DFT results

crystal & case & method & remark & E_ads of the molecule (negative = bound) [eV] \\
\hline
clean platinum (111) surface & MoCl5 adsorbed on a full inhibitor layer of butylphosphonic acid (bound by BuPO3H2 → PC4H10O3* + ½ H2; 4.8 per nm²), 1.67 nm² cell & r2SCAN+rVV10 & not checked against measurements & -1.04 \\
bare Ru(0001) & TiBr4 adsorbed on a full inhibitor layer of aniline (bound by aniline → C6H6N* + ½ H2; 1.9 per nm²), less one molecule per cell,, 1.57 nm² cell & r2SCAN+rVV10 & not checked against measurements; a better pose may have been missed & -1.40 \\
clean tungsten (110) surface & tetrakis(dimethylamido)hafnium adsorbed on a full inhibitor layer of (dimethylamino)dimethyl(3,3,3-trifluoropropyl)silane (bound by SiMe2(C2H4CF3)(NMe2) → SiC6H13NF3* + CH3*; 1.3 per nm²), 1.48 nm² cell & rev-vdW-DF2//r2SCAN+rVV10 & not checked against measurements; the inhibitors move aside, over an unknown barrier & -0.96 \\
clean TiN(100) & RuO4 adsorbed on a full inhibitor layer of hexafluoroacetylacetone (enol) (bound by Hhfac → C5HO2F6* + ½ H2; 2.8 per nm²), less one molecule per cell,, 1.78 nm² cell & rev-vdW-DF2//r2SCAN+rVV10 & not checked against measurements; its electronic state is in doubt & -6.21 \\
clean copper (111) surface & (benzene)(1,3-cyclohexadiene)ruthenium adsorbed, 0.88 nm² cell & RPBE//r2SCAN+rVV10 & not checked against measurements & 0.54 \\
amorphous Ta2O5 with 4.7 OH per nm², carrying the product of O-H* + RuCp2 → O-Ru(C5H5)* + CpH & H2 adsorbed, 1.27 nm² cell & HSE06-D3(BJ)//r2SCAN+rVV10 & not checked against measurements; a bond of the adsorbed molecule is much longer than in the gas; one patch of a glass that a learned potential made; the reference surface relaxed to a lower form; the slab has a lower form & -0.51 \\
aminated monoclinic HfO2(001), with 3.8 bridging NH2 and 3.8 bridging OH per nm² & MoO2Cl2 adsorbed, 1.06 nm² cell & rev-vdW-DF2//r2SCAN+rVV10 & not checked against measurements; the slab has a lower form & -1.52 \\
amorphous SiO2 film surface with an areal OH density of 4.1/nm² & MoO2Cl2 adsorbed on a full inhibitor layer of (dimethylamino)dimethyl(3,3,3-trifluoropropyl)silane (bound by SiMe2(C2H4CF3)(NMe2) + H* → SiC5H10F3* + C2H7N; 2.1 per nm²), less one molecule per cell,, 1.45 nm² cell & rev-vdW-DF2//r2SCAN+rVV10 & not checked against measurements; one patch of a glass that a learned potential made; the slab has a lower form & -0.62 \\
hydroxylated monoclinic ZrO2 (-111) surface with a bridging OH density of 4.5 nm⁻² & tetrakis(dimethylamido)zirconium adsorbed on a full inhibitor layer of butanethiol (bound by BuSH + OH* → C4H9S* + H2O; 3.0 per nm²), less one molecule per cell,, 1.33 nm² cell & optB88-vdW//r2SCAN+rVV10 & not checked against measurements; it binds more strongly between the inhibitors & -1.62 \\
amorphous Si3N4 with 4.3 NH2 and 4.3 NH per nm², carrying the product of CoCp(CO)2 → Co(C5H5)(CO)* + CO & H2 adsorbed, 1.16 nm² cell & HSE06-D3(BJ)//r2SCAN+rVV10 & not checked against measurements; one patch of a glass that a learned potential made; the precursor's own reaction is doubtful; the slab has a lower form & -0.13 \\
hydroxylated wurtzite ZnO(0001), with 5.6 bridging OH per nm² & bis(ethylcyclopentadienyl)ruthenium adsorbed, 1.08 nm² cell & rev-vdW-DF2//r2SCAN+rVV10 & not checked against measurements; the polar slab has an unscreened field & -0.85 \\
bare WC(0001), ending in W & Mo(CO)6 adsorbed, 0.88 nm² cell & r2SCAN+rVV10 & not checked against measurements & -5.18 \\
bare NiSi(010), in the setting Pnma, whose b is the shortest axis & MoO2Cl2 adsorbed on a full inhibitor layer of aniline (bound by aniline → C6H6N* + H*; 2.7 per nm²), 1.13 nm² cell & rev-vdW-DF2//r2SCAN+rVV10 & not checked against measurements; the slab has a lower form & -2.50 \\
amorphous WO3 with 4.1 × 10¹⁴ OH/cm² (model of W native oxide) & MoCl5 adsorbed on a full inhibitor layer of 3-hexyne (bound by hexyne + H* → C6H11*; 2.7 per nm²), less one molecule per cell,, 1.46 nm² cell & r2SCAN+rVV10 & not checked against measurements; one patch of a glass that a learned potential made & -0.93 \\
clean CoSi2(111) whose top three atomic planes are Si, Co and Si, in that order & HfCl4 adsorbed on a full inhibitor layer of butanethiol (bound by BuSH → C4H9S* + H*; 3.6 per nm²), 1.10 nm² cell & rev-vdW-DF2//r2SCAN+rVV10 & not checked against measurements & -0.37 \\
bare Mo(110) & (cyclopentadienyl)indium adsorbed on a full inhibitor layer of aniline (bound by aniline → C6H6N* + ½ H2; 2.6 per nm²), less one molecule per cell,, 1.54 nm² cell & optB88-vdW//r2SCAN+rVV10 & not checked against measurements & -1.65 \\
amorphous Al2O3 with 7.2 OH per nm² after the reaction O-H* + Ru(EtCp)(dmpd) → O-Ru(EtCp)* + Hdmpd & H2 adsorbed, 1.11 nm² cell & rev-vdW-DF2//r2SCAN+rVV10 & not checked against measurements; a bond of the adsorbed molecule is much longer than in the gas; one patch of a glass that a learned potential made; the slab has a lower form & -0.15 \\
a-MoO3 with 4.1 OH/nm² (Mo native oxide model) & MoO2Cl2 adsorbed on a full inhibitor layer of pyridine (bound by pyridine → C5H4N* + H*; 2.0 per nm²), less one molecule per cell,, 1.46 nm² cell & optB88-vdW//r2SCAN+rVV10 & not checked against measurements; a better pose may have been missed; its electronic state is in doubt; one patch of a glass that a learned potential made & -1.18 \\
hydroxylated rutile SnO2(110) (4.7 terminal and 4.7 bridging OH per nm²) & bis(cyclopentadienyl)ruthenium adsorbed, 1.29 nm² cell & rev-vdW-DF2//r2SCAN+rVV10 & not checked against measurements; an electron probably moves on adsorption; sensitive to the slab's thickness & -0.63 \\
uncovered cubic TaN(100) in a distorted form & HfCl4 adsorbed on a full inhibitor layer of bis(dimethylamino)dimethylsilane (bound by SiMe2(NMe2)2 → SiC4H12N* + C2H6N*; 1.3 per nm²), 1.54 nm² cell & optB88-vdW//r2SCAN+rVV10 & not checked against measurements; its electronic state is in doubt; the ideal slab's distortion is peculiar to this cell & -1.53 \\
disordered RuO2/Ru(0001) with 3.8 OH nm⁻², a stand-in for ruthenium's native oxide & bis(ethylcyclopentadienyl)ruthenium adsorbed on a full inhibitor layer of pyridine (bound by pyridine → pyridine*; 1.9 per nm²), less one molecule per cell,, 1.57 nm² cell & optB88-vdW//r2SCAN+rVV10 & not checked against measurements; its electronic state is in doubt; one patch of a glass that a learned potential made & -1.67 \\
Cu2O(100) with 5.6 bridging OH per nm² (a model of copper's native oxide), carrying the product of O-H* + Mo(NMe2)4 → O-Mo(NMe2)3* + HNMe2 & H2 adsorbed, 1.43 nm² cell & HSE06-D3(BJ)//r2SCAN+rVV10 & not checked against measurements & -0.05 \\